Computed values

With r²SCAN, we obtain for vacancy-assisted Si migration in TiTaN2 [I41/amd] (ordered compound, not a random alloy, X_N–V_N pair (X = migrating atom)) (remark: this method missed its lab check; diffusion in real samples may be far faster) an activation energy of diffusion with equilibrium vacancies (against N2) of 4.15 eV.
Calculations on an O atom (bonded to 3 In; 2.64 Å from the defect) at interstitial H (charge +1; as a hydroxyl; nearest metals Ga at 2.5 Å, In at 2.6 Å, In at 2.9 Å, In at 3.0 Å and In at 3.1 Å) in non-crystalline In-Ga oxide of metal composition In:Ga = 3:1 with r²SCAN (remark: not checked against measurements; a learned potential made the glass; without the cell's charged background, about 0.2 eV higher per unit of positive charge; with the core hole its sign may differ) yield an initial-state O 1s binding-energy shift (relative to its element's mean in the defect-free film) of 0.21 eV and an initial-state O 1s binding-energy shift (relative to the same atom without the defect) of 0.19 eV.
Calculations on N diffusion into the Nb(110) surface (1.6 × 10¹⁴ N atoms/cm², from the preferred adsorption site to the preferred site up to 2.15 Å below the surface) with r²SCAN+rVV10 + harmonic transition-state theory on rescaled rev-vdW-DF2 geometries and vibrations (remark: the same calculation in rev-vdW-DF2 missed its lab check) yield a log10 of the rate constant in s⁻¹ (200 °C) of -0.7, a log10 of the rate constant in s⁻¹ (300 °C) of 1.7 and a log10 of the rate constant in s⁻¹ (400 °C) of 3.4.
With HSE06, we obtain for Ag_Si in zinc-blende Si0.5Ge0.5 [F-43m] (ordered alloy, total magnetic moment 2 μB for q = -1 and 1 μB for q = -2) (remark: the spin is unsure) a mass-weighted displacement ΔQ between the charge states (-1/-2) of 1.97 amu^½ Å and a largest displacement of an atom between the charge states (-1/-2) of 0.09 Å.
Calculations on the band of the As-H stretch of AsH2 bonded to Si (the higher in wavenumber of 2 such; one mode per cell) at the reacting site after the step AsH3(g) → AsH2* + H* (at the two atoms of one dimer (bare Si and bare C)) on clean Si(001)-2×1 (2.4 nm² cell) with PBEsol (remark: the product may have lower forms) yield a mean length of the stretching bonds of 1.532 Å.
Calculations on Al_Hf–N_O in o-HfO2 [Pca21] (charge +3, spin 1/2, on the O site with 3 Hf at a mean 2.10 Å, about C1 symmetry, nucleus: N with 2 O at 1.32 to 1.35 Å and 1 Al at 1.95 Å, part of the defect and with the most spin) with HSE06 (remark: the electron may be partly the host's own) yield a net p spin on the atom (in its PAW sphere) of 0.415 electrons.
Calculations on one Se atom on free-standing graphene with a divacancy whose 4 rim atoms are replaced by N with RPBE-D3(0) on r²SCAN+rVV10 geometries (remark: r2SCAN+rVV10 missed the one such barrier measured; the top is no saddle, but the path's highest minimum; only between two bound sites, not for getting free; partly strain, at r2SCAN+rVV10's lattice constant) yield a barrier to pass through the sheet from where it lands of 0.00 eV.
With transition-state theory with Eckart tunneling on ωB97M-V//ωB97X-D3(BJ), we obtain for the protolytic ligand substitution of HfF4(g) with CH3C(O)OH(g) that produces Hf(CH3C(O)O)F3(g) and releases HF(g) (remark: this method missed its lab check on rates; overstated, as the saddle lies below the reactants) a log10 of the reaction probability per collision (100 °C, high-pressure limit) of -1.2, a log10 of the reaction probability per collision (200 °C, high-pressure limit) of -2.0, a log10 of the reaction probability per collision (300 °C, high-pressure limit) of -2.6 and a log10 of the reaction probability per collision (400 °C, high-pressure limit) of -2.9.
Calculations on B_Si–C_Si in β-Si3N4 (spin-polarized, total moment 0 μB at charge state -1 and 1 μB at charge state -2) with DD-r²SCAN (remark: the pair isn't bound at some charges) yield a transition level above valence band (-1/-2) of 4.75 eV and a transition level below conduction band (-1/-2) of 2.20 eV.
With PBEsol ΔSCF on r²SCAN+rVV10 geometries, we obtain for a Cl atom (in ClSi; bonded to Si, and to Ta of the surface) of reacted SiCl2 (split into ClSi (on N and Ta) and Cl (on Ta)) on clean, distorted cubic TaN(100) surface (adsorption density 0.65 nm⁻²) (remark: not checked against measurements; the thin slab distorts; the surface is metastable, as it has a lower form; includes a rearrangement of the slab; the slab is probably too thin, so it may be 0.4 eV off; other products may be lower) a core-level Cl 2p3/2 binding-energy shift (relative to Cl bonded to Si in gaseous SiCl2, after adding the adsorbate-free surface's work function) of -3.22 eV.
With rev-vdW-DF2//r²SCAN+rVV10, we obtain for reconstructed hydroxylated hexagonal La2O3(0001) (OH-terminated) with 5.0 OH/nm² replaced by Br (1.20 nm² supercell) (remark: a rebuilt layer, which a real surface needn't reach) a shift of the vacuum level from the unmodified surface (against the potential deep in the slab) of 2.32 eV.
Calculations on one H captured at an O vacancy in the amorphous phase of In2O3 (cells of 150 atoms) (charge state 0, H bonded to two In atoms (2.00 and 2.02 Å), closest O 2.60 Å away from H) with r²SCAN (remark: a learned potential made the glass) yield a Bader charge of H of -0.46 e.
Calculations on rock-salt MgO with 2 Sc for Mg and 2 Li for Mg in 16 formula units (lowest arrangement found, stress-free, space group C2/m, pseudocubic axes a ≤ b ≤ c, single domain at 0 K and fixed strain) with PBEsol (remark: not checked against measurements; r2SCAN+rVV10 misses the rise in permittivity seen in real (Be,Mg)O films) yield a permittivity between fields of ±1 MV/cm (along c) of 12.9, a polarization induced by 1 MV/cm (along c) of 1.06 μC/cm² and an energy density stored at 1 MV/cm (along c) of 0.53 J/cm³.
Calculations on an O atom (bonded to 2 In and 1 Zn at 1.97 to 2.18 Å) in amorphous In-Ga-Zn oxide (In:Ga:Zn = 2:1:3) (defect-free, quenched sample 5) with HSE06 on r²SCAN geometries (remark: such values missed their lab check; a learned potential made the glass) yield a quadrupole coupling C_Q of ¹⁷O of 3.56 MHz.
With r²SCAN+rVV10 with HSE06 band edges, we obtain for Co_i in rhombohedral Bi2Te3 [R-3m] (optimal growth conditions for doping, Co at 0 eV on a chemical-potential scale where the pure element is 0) (remark: a lower state may be missing; not checked against measurements) a formation energy with Fermi level at valence band top (charge +3) of 1.00 eV, a formation energy with Fermi level at valence band top (charge +2) of 0.25 eV, a formation energy with Fermi level at valence band top (charge +1) of 0.55 eV, a formation energy with Fermi level at valence band top (charge -1) of 2.55 eV and a formation energy with Fermi level in mid gap of 0.97 eV.
With DD-PBE0 on r²SCAN geometries, we obtain for an excess Ir atom in non-crystalline LaAlO3 (q = 0, mean over supercells) (remark: not checked against measurements; a learned potential made the glass) a barrier to migrate 10 Å from its lowest site of 1.87 eV.
With RPBE on r²SCAN geometries, we obtain for Pd_W in W2C [P-31m] (Δμi ≤ 0 and vacancy E_f ≥ 0 as the only bounds on the rich limits, no limits from other compounds) (remark: not checked against measurements) a solution energy (W-rich, Pd from bulk Pd) of 1.08 eV and a solution energy (C-rich, Pd from bulk Pd) of 1.02 eV.
Calculations on the reaction In(CH3)3(g) → In(CH3)2* + CH3* (dissociative adsorption; In(CH3)2 goes to the Ge rest atom and CH3 to the Ge adatom) at an adatom and the nearest rest atom (bare Ge and bare Ge) on clean Ge(111)-2×2 with adatoms (1.66 nm² cell) with r²SCAN+rVV10 yield a zero-point correction to the activation barrier (from the adsorbed state) of -0.01 eV, a zero-point correction to the transition-state energy (relative to the separated reactants) of -0.01 eV, a zero-point correction to the adsorption energy before reaction of 0.01 eV and a zero-point correction to the reaction energy (from the separated reactants to the product) of 0.05 eV.
Calculations on Ti_Si–O_i in 4H-SiC (4H polytype, charge +1, Cs symmetry, local vibrational mode: the highest of 2, mainly a stretch of C-O) with RPBE at r²SCAN's lattice yield a harmonic wavenumber of 1174 cm-1.
Calculations on Sn_As in zinc-blende GaAs [F-43m] (charge 0, spin 1/2, about C1 symmetry, nucleus: As with 4 Ga at 2.43 to 2.46 Å, 4.09 Å from the atom with the most spin) with r²SCAN on HSE06 geometries (remark: probably depends on the cell's size; sensitive to the k-mesh) yield a quadrupole coupling eQVzz/h of ⁷⁵As of 8.57 MHz and a net spin on the atom (in its Voronoi cell) of 0.025 electrons.
With r²SCAN, we obtain for 3C-SiC (F-43m) with V on 3.12% of the Si sites (1.5×10²¹ cm⁻³) (periodic array of neutral dopants, at the undoped r2SCAN lattice, site symmetry -42m, no spin-orbit coupling) (remark: not checked against measurements; another form is close in energy, and other methods may prefer it) a dopant scattering potential for electrons (rms matrix element times cell volume, between states 1.44 Å⁻¹ apart and 0.00 eV from the band edge) of 4 eV Å³.
With PBEsol, we obtain for N at the coincidence interface of Rh(111) with N-terminated WC-type TaN(0001) (one solute atom per 1.00 nm², matched at 16:13 surface cells, rotated by 13.9°, TaN strained by 1.5% and 1.5%) (remark: the same calculation in r2SCAN missed its lab check; an idealized interface, with no sites tried inside the TaN; the fracture surfaces are metastable) a Rice-Wang change in the work of separation per solute atom (negative if embrittling) (solute on the Rh fracture surface) of -1.78 eV.
Calculations on the gas-phase protolysis Al(C2H5)(OH)2 + H2O → Al(OH)3 + C2H6 with PW6B95-D3(BJ)//ωB97X-D3(BJ) yield a reaction enthalpy at 298 K of -141.2 kJ/mol.
With r²SCAN, we obtain for N_O–H_i in tetragonal SnO (charge 0, C1 but nearly Cs symmetry, atom: the defect's H, with 1 N as neighbours) an on-site force constant (stiffest axis, with all other atoms held) of 37.7 eV/Å², an on-site force constant (middle axis, with all other atoms held) of 3.70 eV/Å², an on-site force constant (softest axis, with all other atoms held) of 1.11 eV/Å² and a harmonic zero-point energy with H less that with D of 83 meV.